YHOSe [P21/m] by r2SCAN+D3(BJ) => mean electronic relative permittivity 4.995, long-wavelength refractive index (mean over directions) 2.235